Relaxed structures from a DFT study of F on O's site in a stack of amorphous HfO2 between Ru(0001) electrodes

They can include metastable forms and reference structures, such as a clean host or a free molecule. Learned potentials proposed many of the starting structures, and made any amorphous part.

A periodic cell (FHf43O85Ru75), relaxed in r2SCAN:
204
Lattice="9.7515 0 0 0.3751 9.7442 0 0.8912 0.2495 27.3937" pbc="T T T"
Ru 9.465 0.308 0.033
Ru 7.572 2.272 0.038
Ru 2.98 3.465 -0.001
Ru 5.767 4.157 0.017
Ru 9.075 7.377 0.031
Ru 1.922 8.098 0.016
Ru 2.317 0.944 0.052
Ru 0.399 2.815 0.128
Ru 8.306 4.8 0.057
Ru 3.842 0.47 2.04
Ru 6.445 1.131 2.027
Ru 4.578 3.084 2.027
Ru 2.712 5.057 1.991
Ru 5.32 5.709 2.007
Ru 7.94 6.33 2.044
Ru 0.831 6.969 2.04
Ru 3.468 7.629 2.009
Ru 6.085 8.284 1.998
Ru 9.073 1.766 2.127
Ru 1.954 2.426 2.139
Ru 7.214 3.715 2.139
Ru 9.836 4.395 2.121
Ru 8.693 8.923 2.059
Ru 1.588 9.573 2.062
Ru 9.45 0.244 4.205
Ru 2.359 0.886 4.186
Ru 4.97 1.557 4.177
Ru 7.574 2.192 4.204
Ru 0.451 2.867 4.2
Ru 3.095 3.563 4.175
Ru 5.695 4.199 4.169
Ru 8.336 4.835 4.202
Ru 1.246 5.484 4.188
Ru 3.839 6.115 4.189
Ru 6.457 6.775 4.19
Ru 9.093 7.42 4.202
Ru 1.968 8.056 4.205
Ru 4.6 8.712 4.192
Ru 7.203 9.354 4.19
Ru 1.993 2.405 6.225
Ru 3.831 0.451 6.34
Ru 9.077 1.759 6.321
Ru 4.6 3.104 6.303
Ru 7.191 3.722 6.303
Ru 9.838 4.408 6.3
Ru 7.971 6.313 6.33
Ru 3.477 7.623 6.34
Ru 1.578 9.575 6.341
Ru 6.468 1.118 6.352
Ru 2.726 5.037 6.362
Ru 5.353 5.688 6.371
Ru 0.835 6.984 6.367
Ru 6.075 8.279 6.367
Ru 8.701 8.923 6.374
Ru 0.548 2.868 8.235
Ru 3.122 3.482 8.331
Ru 2.369 0.866 8.41
Ru 5 1.625 8.356
Ru 7.524 2.239 8.364
Ru 5.712 4.147 8.37
Ru 8.364 4.698 8.381
Ru 1.22 5.476 8.441
Ru 6.53 6.778 8.438
Ru 9.071 7.379 8.413
Ru 1.982 8.102 8.377
Ru 7.151 9.426 8.443
Ru 9.461 0.194 8.495
Ru 3.857 6.095 8.492
Ru 4.56 8.703 8.457
O 1.937 2.407 9.827
O 8.678 3.607 10.287
O 7.712 7.142 10.348
O 6.556 0.321 10.535
O 1.276 5.325 10.613
O 9.297 0.217 10.848
Hf 9.862 2.105 10.806
O 3.755 5.904 10.81
Hf 2.151 7.293 10.938
Hf 8.902 5.529 11.017
Hf 2.905 3.907 11.107
Hf 5.701 6.421 11.096
Hf 4.582 0.261 11.164
O 4.155 2.241 11.539
Hf 8.188 8.806 11.604
O 6.95 5.002 11.673
O 9.956 7.385 11.702
O 3.069 9.035 11.724
O 5.935 8.256 11.89
O 1.26 3.193 12.056
F 9.039 2.124 12.857
O 9.134 4.931 13.037
O 3.393 4.183 13.064
O 2.351 6.889 13.061
O 5.313 6.185 13.196
O 8.006 7.223 13.193
O 4.62 0.365 13.296
O 7.725 9.726 13.45
O 6.375 2.886 13.588
O 2.352 1.55 13.698
Hf 4.377 2.429 13.698
Hf 7.117 4.913 13.76
Hf 10.075 6.698 13.778
Hf 2.828 9.266 13.766
Hf 6.253 8.124 13.995
Hf 1.064 3.056 14.075
Hf 3.617 5.92 14.387
O 0.971 8.568 14.414
Hf 7.796 1.665 14.509
O 1.44 5.056 14.616
O 4.24 8.1 14.686
O 8.106 3.786 15.209
O 4.597 4.314 15.228
O 6.747 6.347 15.174
O 9.787 1.731 15.274
O 4.504 1.664 15.644
O 9.523 6.548 15.809
O 2.203 3.118 15.88
O 6.408 8.767 15.959
O 2.561 9.808 15.978
O 2.638 6.755 16.09
O 7.3 1.583 16.381
Hf 1.059 8.318 16.532
O 8.864 8.813 16.635
Hf 4.643 9.573 16.556
Hf 1.273 5.133 16.705
Hf 7.604 7.13 16.804
Hf 4.143 3.292 16.891
Hf 1.29 1.697 17.105
Hf 7.918 3.427 17.242
O 9.98 3.523 17.468
O 5.267 6.497 17.68
O 3.01 4.769 17.765
O 5.883 3.628 17.864
O 7.831 5.386 17.851
Hf 7.496 0.266 17.997
O 1.121 6.774 17.981
O 5.491 0.632 18.058
O 3.105 1.802 18.069
O 3.758 8.762 18.13
O 0.961 9.783 18.129
Hf 3.278 6.823 18.386
O 7.356 8.108 18.598
O 8.127 2.059 18.712
Hf 6.036 5.311 19.038
Hf 4.305 0.823 19.697
O 4.257 6.091 20.059
O 2.333 7.609 20.076
O 8.602 9.765 20.079
O 1.638 4.784 20.335
Hf 10.738 9.142 20.262
O 8.415 4 20.402
O 7.34 6.204 20.374
O 5.428 8.77 20.464
Hf 9.634 5.56 20.62
O 6.079 1.393 20.747
O 10.275 1.597 20.693
O 5.564 4.127 20.691
O 9.479 7.57 20.663
Hf 7.385 8.2 20.714
Hf 8.264 2.03 20.831
O 3.11 9.791 20.767
O 3.609 2.46 20.928
Hf 3.323 4.547 21.325
Hf 3.902 7.796 21.421
Hf 6.877 5.032 22.048
Hf 1.994 1.473 22.13
Hf 5.314 2.37 22.338
O 5.736 6.82 22.251
O 1.221 9.284 22.309
O 2.896 6.213 22.446
O 7.287 3.059 22.504
O 8.949 5.526 22.503
O 8.614 1.13 22.794
O 2.064 3.463 22.762
O 7.627 8.474 22.794
O 4.822 4.248 22.971
O 3.96 1.119 23.07
O 3.97 8.336 23.408
Hf 9.373 9.032 23.614
O 10.328 7.291 24.04
O 6.968 5.373 24.122
O 1.672 1.293 24.195
Hf 6.151 7.483 24.152
Hf 2.616 6.874 24.329
Hf 7.984 2.168 24.418
O 5.986 2.346 24.496
O 9.351 3.63 24.47
Hf 9.104 5.753 24.592
Hf 1.641 3.254 24.769
Hf 3.823 9.948 24.804
Hf 5.353 4.302 25.016
O 1.578 5.315 25.131
O 4.573 6.288 25.061
O 7.934 7.387 25.208
O 5.637 9.108 25.25
O 8.507 0.36 25.253
O 3.57 3.506 25.314
O 2.486 8.568 25.416
Ru 5.862 1.86 27.339
Ru 2.011 5.656 27.331
Ru 4.707 6.35 27.286
Ru 7.42 7.02 27.296
Ru 5.493 8.998 27.329
Ru 8.158 9.67 27.328

A periodic cell (FHf43O85Ru75), relaxed in r2SCAN:
204
Lattice="9.7515 0 0 0.3751 9.7442 0 0.8912 0.2495 27.3937" pbc="T T T"
Ru 9.41 0.298 0.026
Ru 2.26 0.947 0.04
Ru 7.513 2.266 0.032
Ru 5.706 4.148 0.013
Ru 8.255 4.78 0.048
Ru 9.018 7.373 0.016
Ru 0.348 2.805 0.103
Ru 3.775 0.468 2.042
Ru 6.39 1.121 2.028
Ru 4.513 3.076 2.025
Ru 2.648 5.049 1.984
Ru 5.259 5.704 1.999
Ru 7.885 6.318 2.038
Ru 0.771 6.963 2.019
Ru 3.406 7.62 1.998
Ru 6.032 8.276 1.994
Ru 9.019 1.76 2.116
Ru 1.892 2.423 2.135
Ru 7.154 3.706 2.123
Ru 9.781 4.384 2.105
Ru 8.637 8.915 2.053
Ru 1.526 9.569 2.052
Ru 9.387 0.244 4.218
Ru 2.274 0.898 4.198
Ru 4.908 1.547 4.181
Ru 7.512 2.179 4.205
Ru 0.387 2.854 4.209
Ru 3.014 3.55 4.176
Ru 5.636 4.194 4.158
Ru 8.277 4.822 4.196
Ru 1.169 5.478 4.197
Ru 3.773 6.111 4.175
Ru 6.39 6.768 4.184
Ru 9.034 7.411 4.2
Ru 1.903 8.048 4.188
Ru 4.533 8.697 4.183
Ru 7.137 9.35 4.192
Ru 3.755 0.465 6.337
Ru 1.882 2.424 6.313
Ru 4.522 3.086 6.262
Ru 7.116 3.709 6.29
Ru 9.782 4.37 6.326
Ru 2.65 5.042 6.331
Ru 7.899 6.304 6.323
Ru 3.389 7.62 6.333
Ru 1.506 9.567 6.326
Ru 6.388 1.12 6.351
Ru 9.024 1.762 6.359
Ru 5.272 5.673 6.364
Ru 0.768 6.973 6.372
Ru 6 8.274 6.353
Ru 8.631 8.919 6.37
Ru 3.058 3.493 8.306
Ru 8.268 4.758 8.33
Ru 2.296 0.913 8.388
Ru 4.834 1.596 8.367
Ru 7.483 2.23 8.371
Ru 0.381 2.855 8.395
Ru 5.628 4.139 8.364
Ru 6.433 6.762 8.42
Ru 8.98 7.352 8.4
Ru 1.9 8.091 8.386
Ru 4.476 8.737 8.416
Ru 7.065 9.421 8.431
Ru 9.388 0.22 8.464
Ru 1.165 5.447 8.489
Ru 3.79 6.091 8.49
O 8.888 3.339 10.277
O 7.702 6.974 10.319
O 6.525 0.21 10.512
O 9.044 0.169 10.549
O 1.346 5.247 10.679
O 3.792 5.922 10.751
Hf 2.989 3.804 10.994
Hf 9.005 5.361 10.979
Hf 2.168 7.259 10.954
Hf 5.766 6.244 11.131
Hf 4.634 0.262 11.245
O 1.555 2.549 11.36
Hf 9.566 1.827 11.48
Hf 8.149 8.614 11.523
O 4.313 2.267 11.587
O 3.383 8.797 11.608
O 7.076 4.831 11.66
O 9.927 7.311 11.666
O 5.994 8.13 11.896
F 0.887 0.121 12.375
O 3.358 4.295 12.918
O 9.361 4.752 12.952
O 5.369 6.007 13.19
O 8.031 6.943 13.19
O 2.225 7.079 13.182
O 4.39 0.428 13.343
O 7.704 9.452 13.383
O 9.104 1.925 13.469
Hf 4.314 2.565 13.747
Hf 2.798 9.416 13.65
O 6.212 3.14 13.795
Hf 7.293 4.754 13.761
Hf 10.038 6.655 13.813
O 2.212 1.79 13.909
Hf 6.258 7.854 13.976
Hf 3.561 5.909 14.32
O 10.327 8.725 14.527
Hf 0.778 2.996 14.583
O 4.307 7.951 14.586
O 1.479 5.036 14.677
Hf 8.381 0.558 14.898
O 6.772 6.17 15.224
O 8.611 3.984 15.327
O 4.166 4.25 15.3
O 4.34 1.654 15.707
O 2.681 9.51 15.723
O 9.552 6.625 15.878
O 6.495 8.706 15.853
O 9.846 1.64 16.049
O 7.283 1.564 16.249
O 2.604 6.809 16.186
O 1.891 3.179 16.395
Hf 4.645 9.48 16.379
Hf 1.164 8.393 16.547
O 8.87 8.978 16.596
Hf 1.333 5.195 16.759
Hf 7.616 7.105 16.804
Hf 4.007 3.195 16.991
Hf 7.93 3.398 17.104
O 5.917 3.604 17.718
O 5.343 6.58 17.685
O 3.107 4.848 17.879
O 7.826 5.389 17.89
Hf 7.42 0.314 18.008
O 5.45 0.663 17.97
Hf 0.978 1.998 18.007
O 9.896 4.01 18.019
O 3.788 8.819 18.038
O 1.037 6.746 18.128
O 1.105 9.69 18.193
O 3.007 1.882 18.334
Hf 3.364 6.87 18.381
O 8.468 2.007 18.54
O 7.465 8.135 18.558
Hf 5.997 5.244 19
Hf 4.331 0.832 19.662
Hf 9.592 5.524 19.775
O 4.318 6.099 20.066
O 2.451 7.615 20.062
O 8.625 9.78 20.095
O 7.331 6.166 20.248
Hf 1.024 9.028 20.204
O 10.422 1.645 20.35
O 1.56 4.847 20.334
O 8.45 3.969 20.413
O 5.531 8.786 20.396
O 9.507 7.463 20.477
O 6.147 1.482 20.63
O 5.608 4.1 20.661
Hf 7.453 8.126 20.731
Hf 8.317 2.024 20.838
O 3.205 9.777 20.781
O 3.609 2.502 20.902
Hf 3.251 4.593 21.306
Hf 4.022 7.82 21.401
Hf 7.01 5.048 21.992
Hf 2.012 1.486 22.066
Hf 5.315 2.445 22.249
O 5.911 6.905 22.19
O 1.235 9.339 22.197
O 2.964 6.266 22.433
O 7.296 3.046 22.474
O 8.875 5.69 22.464
O 2.022 3.476 22.709
O 8.903 1.335 22.752
O 7.716 8.639 22.763
O 4.778 4.277 22.932
O 3.961 1.174 23.005
O 4.063 8.367 23.381
Hf 9.451 9.152 23.573
O 10.372 7.422 24.036
O 6.948 5.362 24.099
Hf 6.179 7.495 24.148
O 1.702 1.303 24.15
Hf 2.64 6.915 24.31
Hf 7.983 2.252 24.391
O 5.974 2.375 24.439
Hf 9.125 5.817 24.414
O 9.348 3.71 24.464
Hf 1.629 3.274 24.723
Hf 3.513 0.257 24.759
Hf 5.33 4.313 24.963
O 4.59 6.319 25.041
O 1.57 5.356 25.063
O 8.47 0.445 25.188
O 7.937 7.386 25.196
O 3.543 3.517 25.29
O 5.667 9.121 25.257
O 2.575 8.612 25.385
Ru 5.801 1.85 27.35
Ru 1.959 5.659 27.313
Ru 4.657 6.342 27.276
Ru 7.374 7.006 27.286
Ru 5.45 8.993 27.331
Ru 8.098 9.665 27.327
Ru 3.83 3.714 27.373
Ru 2.772 8.356 27.389

A periodic cell (FHf43O85Ru75), relaxed in HSE06:
204
Lattice="9.7515 0 0 0.3751 9.7442 0 0.8912 0.2495 27.3937" pbc="T T T"
Ru 4.918 1.598 0.016
Ru 2.934 3.454 0.027
Ru 1.893 8.11 0.049
Ru 9.412 0.295 0.088
Ru 2.26 0.934 0.094
Ru 7.51 2.264 0.087
Ru 5.714 4.13 0.066
Ru 8.251 4.767 0.109
Ru 9.016 7.36 0.065
Ru 0.347 2.797 0.154
Ru 4.511 3.071 2.047
Ru 2.65 5.038 2.008
Ru 5.263 5.701 2.025
Ru 0.776 6.957 2.046
Ru 3.407 7.611 2.03
Ru 6.033 8.27 2.027
Ru 3.775 0.456 2.069
Ru 6.4 1.114 2.051
Ru 9.019 1.758 2.144
Ru 9.781 4.371 2.138
Ru 7.888 6.305 2.061
Ru 8.636 8.9 2.08
Ru 1.533 9.56 2.077
Ru 1.894 2.416 2.169
Ru 7.16 3.688 2.172
Ru 9.391 0.233 4.217
Ru 2.28 0.887 4.2
Ru 4.921 1.529 4.184
Ru 7.517 2.16 4.216
Ru 0.391 2.838 4.215
Ru 3.014 3.55 4.181
Ru 5.632 4.198 4.152
Ru 8.283 4.818 4.205
Ru 1.184 5.482 4.195
Ru 3.782 6.088 4.18
Ru 6.392 6.755 4.186
Ru 9.042 7.394 4.206
Ru 1.895 8.039 4.199
Ru 4.539 8.69 4.186
Ru 7.133 9.345 4.192
Ru 4.529 3.08 6.238
Ru 3.761 0.444 6.317
Ru 6.39 1.101 6.324
Ru 9.037 1.74 6.331
Ru 1.89 2.411 6.291
Ru 7.109 3.706 6.281
Ru 9.79 4.364 6.31
Ru 2.651 5.03 6.317
Ru 7.9 6.29 6.303
Ru 3.395 7.608 6.304
Ru 6.001 8.251 6.335
Ru 1.505 9.552 6.309
Ru 5.281 5.656 6.353
Ru 0.771 6.961 6.356
Ru 8.635 8.909 6.352
Ru 2.321 0.872 8.335
Ru 4.836 1.589 8.303
Ru 7.483 2.215 8.298
Ru 10.119 2.855 8.346
Ru 3.064 3.484 8.261
Ru 5.608 4.1 8.312
Ru 8.293 4.673 8.326
Ru 1.92 8.09 8.338
Ru 9.384 0.2 8.419
Ru 1.182 5.43 8.447
Ru 3.782 6.063 8.45
Ru 6.467 6.758 8.401
Ru 8.958 7.352 8.366
Ru 4.458 8.736 8.361
Ru 7.067 9.396 8.382
O 8.883 3.407 10.161
O 7.697 7.003 10.241
O 6.492 0.209 10.45
O 9.019 0.221 10.51
O 1.332 5.278 10.616
O 3.784 5.924 10.689
Hf 8.999 5.415 10.948
Hf 2.154 7.27 10.901
Hf 2.964 3.817 10.952
Hf 5.748 6.264 11.088
Hf 4.608 0.26 11.208
Hf 9.529 1.879 11.44
O 1.499 2.623 11.378
O 4.265 2.261 11.54
Hf 8.132 8.644 11.47
O 7.07 4.863 11.608
O 9.912 7.334 11.622
O 3.366 8.792 11.593
O 5.994 8.141 11.859
F 0.88 0.177 12.338
O 3.366 4.31 12.872
O 9.336 4.778 12.905
O 8.023 6.954 13.142
O 2.2 7.069 13.145
O 5.368 6.023 13.154
O 4.37 0.443 13.3
O 9.09 1.936 13.442
O 7.704 9.458 13.354
Hf 2.784 9.43 13.619
Hf 4.297 2.574 13.711
O 6.194 3.158 13.735
Hf 7.276 4.769 13.718
Hf 10.023 6.666 13.796
O 2.21 1.807 13.894
Hf 6.257 7.857 13.946
Hf 3.546 5.914 14.278
O 4.3 7.96 14.542
O 10.32 8.732 14.506
Hf 0.767 2.992 14.568
O 1.456 5.028 14.646
Hf 8.379 0.555 14.881
O 6.78 6.183 15.191
O 8.586 3.987 15.299
O 4.147 4.252 15.264
O 4.342 1.661 15.687
O 2.675 9.516 15.688
O 6.478 8.696 15.834
O 9.552 6.634 15.866
O 9.835 1.651 16.034
O 2.595 6.803 16.137
O 7.285 1.557 16.249
O 1.885 3.18 16.383
Hf 4.636 9.486 16.36
Hf 1.175 8.394 16.535
O 8.866 8.979 16.579
Hf 1.339 5.204 16.73
Hf 7.59 7.103 16.804
Hf 4.005 3.204 16.965
Hf 7.926 3.399 17.084
O 5.913 3.612 17.72
O 5.365 6.572 17.716
O 3.106 4.857 17.843
O 7.829 5.386 17.897
Hf 7.432 0.317 18.006
O 5.447 0.635 17.979
Hf 0.983 2.005 17.997
O 9.9 4.017 17.999
O 3.743 8.786 17.974
O 1.068 6.751 18.106
O 1.093 9.702 18.187
O 3.02 1.894 18.331
Hf 3.375 6.854 18.39
O 8.467 2.023 18.54
O 7.488 8.14 18.557
Hf 6.011 5.231 19.037
Hf 4.352 0.851 19.685
Hf 9.593 5.532 19.742
O 4.312 6.071 20.087
O 2.478 7.633 20.068
O 8.629 9.792 20.104
Hf 1.041 9.04 20.207
O 1.556 4.868 20.335
O 7.355 6.168 20.27
O 10.428 1.631 20.368
O 5.536 8.78 20.402
O 8.504 3.982 20.459
O 9.521 7.469 20.459
O 6.145 1.484 20.654
O 5.672 4.097 20.699
Hf 7.471 8.135 20.742
O 3.229 9.789 20.801
Hf 8.333 2.033 20.858
O 3.618 2.522 20.927
Hf 3.202 4.6 21.362
Hf 4.037 7.815 21.426
Hf 7.045 5.061 22.031
Hf 2.031 1.483 22.097
O 5.919 6.909 22.22
O 1.243 9.336 22.208
Hf 5.322 2.467 22.274
O 7.307 3.051 22.503
O 2.951 6.285 22.471
O 8.873 5.731 22.551
O 2.011 3.472 22.741
O 8.908 1.341 22.775
O 7.743 8.627 22.779
O 3.973 1.179 23.032
O 4.758 4.276 22.969
O 4.069 8.363 23.416
Hf 9.466 9.16 23.588
O 6.931 5.356 24.137
O 10.367 7.442 24.147
O 1.719 1.303 24.179
Hf 6.168 7.482 24.196
Hf 7.991 2.252 24.421
Hf 2.641 6.923 24.364
O 5.982 2.385 24.464
O 9.357 3.71 24.511
Hf 9.117 5.819 24.495
Hf 3.53 0.258 24.794
Hf 1.634 3.272 24.778
Hf 5.326 4.307 25
O 1.587 5.354 25.122
O 4.589 6.316 25.101
O 8.464 0.442 25.205
O 7.902 7.359 25.271
O 5.656 9.103 25.317
O 3.549 3.5 25.352
O 2.615 8.607 25.45
Ru 4.653 6.332 27.321
Ru 7.384 7.004 27.34
Ru 1.956 5.639 27.356
Ru 5.447 8.985 27.383
Ru 8.105 9.661 27.375

A periodic cell (FHf43O85Ru75), relaxed in HSE06:
204
Lattice="9.7515 0 0 0.3751 9.7442 0 0.8912 0.2495 27.3937" pbc="T T T"
Ru 4.969 1.676 0.031
Ru 2.959 3.522 0.041
Ru 4.601 8.808 0
Ru 9.456 0.381 0.106
Ru 2.311 0.993 0.113
Ru 7.548 2.34 0.096
Ru 5.751 4.204 0.073
Ru 8.289 4.841 0.133
Ru 9.061 7.445 0.078
Ru 1.937 8.183 0.072
Ru 0.381 2.889 0.192
Ru 2.695 5.123 2.018
Ru 5.304 5.783 2.037
Ru 3.453 7.695 2.048
Ru 6.074 8.352 2.038
Ru 3.817 0.534 2.082
Ru 6.443 1.204 2.06
Ru 4.553 3.159 2.059
Ru 7.927 6.395 2.075
Ru 0.817 7.042 2.064
Ru 8.674 8.985 2.089
Ru 1.579 9.644 2.104
Ru 9.052 1.838 2.169
Ru 1.937 2.494 2.168
Ru 7.201 3.779 2.205
Ru 9.816 4.463 2.16
Ru 9.428 0.313 4.214
Ru 2.334 0.983 4.209
Ru 4.97 1.614 4.191
Ru 7.561 2.246 4.235
Ru 0.438 2.938 4.221
Ru 3.055 3.644 4.19
Ru 5.652 4.29 4.175
Ru 8.328 4.916 4.224
Ru 1.24 5.572 4.19
Ru 3.824 6.178 4.208
Ru 6.433 6.85 4.203
Ru 9.085 7.503 4.218
Ru 1.939 8.131 4.236
Ru 4.576 8.792 4.213
Ru 7.181 9.436 4.199
Ru 1.94 2.497 6.249
Ru 3.783 0.539 6.331
Ru 4.555 3.184 6.291
Ru 7.134 3.807 6.281
Ru 9.836 4.463 6.311
Ru 7.928 6.43 6.285
Ru 3.445 7.701 6.328
Ru 6.439 1.196 6.351
Ru 9.083 1.847 6.359
Ru 2.695 5.103 6.38
Ru 5.325 5.765 6.366
Ru 0.793 7.062 6.374
Ru 6.04 8.353 6.378
Ru 8.674 9.011 6.388
Ru 1.566 9.682 6.36
Ru 4.971 1.712 8.32
Ru 7.522 2.375 8.323
Ru 3.103 3.579 8.334
Ru 5.64 4.184 8.329
Ru 8.308 4.793 8.269
Ru 2.345 0.924 8.432
Ru 10.07 2.985 8.415
Ru 1.209 5.559 8.415
Ru 6.52 6.886 8.44
Ru 9.005 7.485 8.42
Ru 1.95 8.175 8.352
Ru 4.511 8.805 8.426
Ru 7.112 9.484 8.417
Ru 9.457 0.274 8.459
Ru 3.802 6.163 8.474
O 1.897 2.502 9.692
O 8.788 3.659 9.892
O 7.716 7.114 10.313
O 6.523 0.292 10.543
O 1.238 5.348 10.598
O 3.69 5.977 10.772
Hf 2.06 7.293 10.835
Hf 8.877 5.415 10.946
O 9.404 0.331 10.95
Hf 5.69 6.294 10.999
Hf 4.577 0.15 11.068
Hf 2.751 3.983 11.064
Hf 1.39 1.222 11.302
Hf 8.268 8.851 11.433
O 3.713 2.011 11.529
O 6.987 4.892 11.585
O 2.801 9.145 11.629
O 9.91 7.355 11.714
O 5.768 8.124 11.852
O 1.166 3.105 12.074
O 3.519 4.189 12.883
O 9.193 4.761 12.941
O 2.327 7.038 13.107
O 5.37 6.02 13.156
O 7.986 6.897 13.244
O 4.359 0.287 13.271
O 7.713 9.385 13.346
O 1.684 1.22 13.447
F 8.811 1.781 13.482
O 6.186 3.032 13.565
Hf 4.387 2.418 13.67
Hf 7.204 4.764 13.69
Hf 10.032 6.623 13.764
Hf 2.813 9.084 13.767
Hf 6.258 7.854 13.896
Hf 0.617 2.99 14.124
Hf 3.607 5.796 14.28
O 1.446 4.931 14.431
O 10.42 8.612 14.478
O 4.331 7.882 14.705
Hf 8.335 0.366 14.988
O 8.579 3.827 15.211
O 4.271 4.143 15.219
O 6.708 6.082 15.242
O 4.336 1.534 15.604
O 2.667 9.59 15.732
O 9.505 6.481 15.799
O 6.558 8.657 15.817
O 9.779 1.522 15.882
O 2.5 6.627 15.944
O 1.891 3.036 16.024
O 7.236 1.424 16.285
Hf 4.627 9.349 16.424
Hf 1.279 5.026 16.531
Hf 1.325 8.285 16.623
O 8.949 8.846 16.628
Hf 7.661 6.992 16.748
Hf 4.039 3.097 16.893
Hf 7.935 3.275 17.044
Hf 1.017 1.879 17.651
O 5.907 3.501 17.715
O 2.986 4.66 17.704
O 3.41 8.406 17.699
O 9.929 3.819 17.825
O 5.24 6.409 17.795
O 7.865 5.272 17.883
Hf 7.414 0.195 18.045
O 5.369 0.437 18.019
O 1.06 6.572 18.025
O 3.028 1.765 18.2
O 1.098 9.649 18.212
O 8.468 1.926 18.506
Hf 3.286 6.559 18.477
O 7.474 8.01 18.526
Hf 6.049 5.123 19.068
Hf 9.6 5.525 19.649
Hf 4.363 0.871 19.77
O 2.5 7.605 20.07
O 8.586 9.735 20.096
O 1.599 4.91 20.224
O 4.293 5.877 20.163
O 7.419 6.097 20.256
Hf 1.058 9.025 20.259
O 9.539 7.429 20.411
O 5.515 8.724 20.363
O 10.389 1.512 20.544
O 8.674 3.934 20.488
O 6.119 1.411 20.691
O 5.909 3.974 20.691
Hf 7.448 8.068 20.744
O 3.242 9.768 20.828
Hf 8.391 1.998 20.879
O 3.627 2.55 20.921
Hf 4.053 7.745 21.438
Hf 3.058 4.556 21.473
Hf 7.156 5.027 22.046
Hf 2.016 1.425 22.17
O 5.958 6.869 22.17
Hf 5.358 2.488 22.291
O 1.256 9.242 22.281
O 7.365 3.023 22.535
O 2.897 6.289 22.51
O 8.936 5.75 22.616
O 8.893 1.272 22.829
O 1.924 3.428 22.762
O 7.725 8.586 22.764
O 4.751 4.284 22.936
O 3.989 1.197 23.038
O 4.127 8.351 23.4
Hf 9.428 9.107 23.634
O 6.943 5.357 24.132
O 1.748 1.291 24.235
Hf 6.186 7.479 24.168
O 10.381 7.457 24.287
Hf 2.658 6.939 24.413
Hf 7.998 2.226 24.467
O 5.988 2.401 24.468
O 9.363 3.685 24.546
Hf 9.142 5.81 24.573
Hf 3.599 0.28 24.82
Hf 1.63 3.25 24.871
Hf 5.343 4.329 25.008
O 1.606 5.345 25.127
O 4.615 6.332 25.107
O 8.436 0.402 25.244
O 7.907 7.378 25.254
O 5.702 9.099 25.315
O 3.563 3.545 25.352
O 2.697 8.632 25.469
Ru 4.694 6.406 27.339
Ru 1.994 5.701 27.365
Ru 7.427 7.081 27.352
Ru 8.151 9.742 27.378
